Simulation summary

According to PBEsol ΔSCF on r²SCAN+rVV10 geometries, a surface Al atom (bonded to 3 O, and to S of the adsorbate; level with the adsorbate-free surface's top heavy atom) beside reacted H2S (split into SH (on Al) and H (on O)) on Al2O3 (amorphous, bare surface) (surface coverage 0.90 nm⁻²) (remark: its lab check passed, but had no case like this; one small patch, and a learned potential made the glass; other products may be lower) has an Al 2p3/2 chemical shift referenced to the substrate's own Al 2p3/2 line of -0.36 eV.